Calculated properties

Within r2SCAN+rVV10, octafluorocyclobutane adsorbed on bare Al(111) (not dissociated, surface concentration 0.91E14 cm-2) is found to have a smallest interatomic distance between non-bonded adsorbate F and surface Al atoms of 3.51 angstrom.